Computed values

Measurements on SrTe (Fm-3m) find a refractive index of 2.41 (at 589 nm). We ran G0W0+BSE on rock-salt SrTe (Fm-3m) and found that its real part of the complex refractive index at 589 nm with excitonic effects is 2.529.
Experiment gives unstrained AlAs (F-43m) a refractive index of 2.98 (at 870 nm). When WZ aluminum arsenide (+1.2% uniaxial strain along [0001]) is calculated with G0W0+BSE, the real part of the complex refractive index at 589 nm with excitonic effects is 3.241.